niobium trialuminide (NbAl₃) [#139], substitutional Y on the Nb site; r²SCAN; Bader charge of Y 1.02 e; magnetic moment of Y 0 μB; relaxation volume 13.4 Å³; shortest Y-Al distance 2.78 Å
iridium(IV) oxide (IrO₂) [#136], substitutional Y on the Ir site; r²SCAN; Bader charge of Y 2.27 e; magnetic moment of Y 0 μB; relaxation volume 10.7 Å³; shortest Y-O distance 2.12 Å